| Formula | Space group | Case | Functional | Result | measured |
|---|---|---|---|---|---|
| orthorhombic Sr3Hf2O7(010) surface | Ccce, #68 | - | DFT (r2SCAN) | ionization potential (IP) 4.36 eV | - |
| hexagonal LuGaO3 | P63cm, #185 | - | an optimally tuned hybrid (PBE-based) | tuned short-range exact-exchange admixture 28.4 %; spread of the WF selected for tuning 1.13 Å² | - |
| tetragonal MgZnS2 | P-4m2, #115 | - | hybrid DFT (HSE06) | wavenumber of the strongest Raman band above 50 cm⁻¹ at the HSE06 level 110 cm-1; dS/dΩ of the strongest Raman line with ω > 50 cm⁻¹ (HSE06) 27.0 10⁻⁹ per cm and steradian; HSE06 Raman efficiency summed over all non-longitudinal modes above 50 cm⁻¹ 36.1 10⁻⁹ per cm and steradian; area of the dominant Raman line normalised to that of the whole spectrum, from the HSE06 hybrid functional 75 %; highest Γ-point phonon frequency without LO–TO splitting (HSE06) 346 cm-1 | - |
| monoclinic Zn4V2O9 | P21, #4 | point defect Na_Zn | the study of a defect (r2SCAN, along one configuration coordinate) | defect luminescence FWHM at 300 K 0.59 eV; defect electron-phonon coupling strength (Huang-Rhys S) 24.5 | - |
| hexagonal ZrMoN2(10-15) surface | P63/mmc, #194 | - | DFT (r2SCAN) | work function φ 3.73 eV | - |
| alpha-quartz SiO2 | P3221 | Ga on Si's site | the study of a defect (r2SCAN, along one configuration coordinate) | defect luminescence FWHM at 300 K 0.84 eV; defect electron-phonon coupling strength (Huang-Rhys S) 17.6 | - |
| tetragonal BeCdSn2As4 | I-4, #82 | - | DFT (r2SCAN) | bulk modulus B_0 61 GPa | - |
| orthorhombic FeNiP | Pnma, #62 | - | DFT (r2SCAN) | magnetic moment per atom 0.00 μ_B/atom | - |
| monoclinic LaMg9Pd3 | C2/m, #12 | point defect H_i | DFT (r2SCAN) | Δμ_tot of the cell upon incorporation of a single H atom 0.00 Bohr magnetons | - |
| monoclinic HgAu2SnTe2Se2 | C2, #5 | - | HSE06+D3 | calculated electronic band gap 1.54 eV | - |
| tetragonal Li3PS4 | I-42m, #121 | - | an optimally tuned hybrid | calculated electronic band gap 5.12 eV | - |
| β-Ga2Se3 | Cc, #9 | - | DFT (r2SCAN) | ε_inf 6.94; min. optical phonon freq. (Γ point) 55 cm-1; frequency of the highest optical mode at the Γ point (LO–TO splitting included) 298 cm-1 | Ga2Se3 (phase not stated): electronic permittivity = 8.9 |
| tetragonal Mn2OsGe5 | P-4n2, #118 | - | DFT (r2SCAN) | magnetic moment per atom 0.07 μ_B/atom | - |
| orthorhombic Mg11Mn2O13 | Immm, #71 | - | hybrid DFT (HSE06) | formation energy from the elements -2.65 eV atom⁻¹ | - |
| orthorhombic YScO3 | Ibca, #73 | point defect P_i | r2SCAN, against HSE06's band edges | E_C − E_D 1.91 eV; acceptor ionisation energy (E_A − E_V) 3.70 eV; depth of the deepest CTL from the closest band edge 2.57 eV | - |
| cubic Er3Cu3Sb4(411) surface | I-43d, #220 | - | r2SCAN+rVV10 | specific surface energy 1.35 J m-2 | - |
| tetragonal ZrCu2Al5(112) surface | I4/mmm, #139 | - | DFT (r2SCAN) | work function φ 4.25 eV | - |
| TiPt8 | I4/mmm | (301) surface | DFT (r2SCAN) | specific surface energy 1.86 J m-2 | - |
| cubic TiNiZn2 | F-43m, #216 | - | DFT (r2SCAN) | density 7.51 g/cm3; energy above the convex hull of competing phases 22 meV per atom; cohesive energy 3.38 eV atom⁻¹; DOS at the Fermi level 0.42 per eV per atom | - |
| monoclinic Cs3AcF6 | P21/c, #14 | - | DFT (r2SCAN) | rigidity modulus 7 GPa; elastic modulus 20 GPa | - |
| clinopyroxene CaZnGe2O6 | - | - | QSGW | calculated electronic band gap 6.77 eV | - |
| orthorhombic CaAg10Al2 | Fmmm, #69 | - | DFT (r2SCAN) | formation energy from the elements -0.11 eV atom⁻¹ | - |
| orthorhombic Bi2W2O9 | Pbcn, #60 | - | hybrid DFT (HSE06) | calculated electronic band gap 3.47 eV | Bi2W2O9 (aurivillius-like): band gap = 3.0 eV |
| monoclinic Y5SnTe5(010) surface | C2/m, #12 | - | r2SCAN+rVV10 | specific surface energy 0.58 J m-2 | - |